Simulation summary

| compound | space group | method | ΔEf [eV atom⁻¹] |
|---|---|---|---|
| Sc4Ba3O9 | R-3m, rhombohedral | r2SCAN+rVV10 | -3.6 |